DFT results

## Al dangling bond (backed by three N) with added OH near the interface of Si3N4 on the polar faces of Al0.25Ga0.75N, within Al$_{0.25}$Ga$_{0.75}$N at 0.7 Å from interface 1, formed by Si$_3$N$_4$ and the metal-polar (0001) surface of Al$_{0.25}$Ga$_{0.75}$N
HSE06 results
remark: one site in one model; the site was built around H, so may be tight; a lower structure may be missing; its depth differs with its charge; not checked against measurements
dissociation energy into the defect plus a free OH radical (positive if bound), charge 0 conserved: 5.36 eV
ΔE$_b$ (positive if bound) relative to a free OH radical for E$_F$ = E$_{VBM}$(Al$_{0.25}$Ga$_{0.75}$N): 2.17 eV
energy released on binding a free OH radical, Fermi level at the middle of the Al$_{0.25}$Ga$_{0.75}$N band gap: 4.03 eV
E$_b$(OH) relative to the isolated OH radical, E$_b$ > 0 if bound, E$_F$ = E$_C$ of Al$_{0.25}$Ga$_{0.75}$N: 5.36 eV

## a Si dangling bond (backed by two Si and one Ge) with added OH near the interface of SiO2 on Si0.5Ge0.5(001) strained to Si, 0.8 Å into the Si0.5Ge0.5 from interface 2
HISS results
remark: one site in one model; the site was built around H, so may be tight; a lower structure may be missing; its depth differs with its charge; not checked against measurements
dissociation energy into the defect plus a free OH radical (positive if bound), charge 0 conserved: 4.53 eV
ΔE$_b$ (positive if bound) relative to a free OH radical for E$_F$ = E$_{VBM}$(Si$_{0.5}$Ge$_{0.5}$): 4.53 eV
energy released on binding a free OH radical, Fermi level at the middle of the Si$_{0.5}$Ge$_{0.5}$ band gap: 4.53 eV
E$_b$(OH) relative to the isolated OH radical, E$_b$ > 0 if bound, E$_F$ = E$_C$ of Si$_{0.5}$Ge$_{0.5}$: 4.27 eV

## Ge dangling bond (backed by two Si and one Ge) with added OH near the interface of SiO2 on relaxed Si0.75Ge0.25(001), located in Si$_{0.75}$Ge$_{0.25}$, interface 1 at a distance of 0.9 Å
HISS results
remark: one site in one model; the site was built around H, so may be tight; a lower structure may be missing; not checked against measurements
dissociation energy into the defect plus a free OH radical (positive if bound), charge 0 conserved: 3.93 eV
ΔE$_b$ (positive if bound) relative to a free OH radical for E$_F$ = E$_{VBM}$(Si$_{0.75}$Ge$_{0.25}$): 3.93 eV
energy released on binding a free OH radical, Fermi level at the middle of the Si$_{0.75}$Ge$_{0.25}$ band gap: 3.93 eV
E$_b$(OH) relative to the isolated OH radical, E$_b$ > 0 if bound, E$_F$ = E$_C$ of Si$_{0.75}$Ge$_{0.25}$: 3.45 eV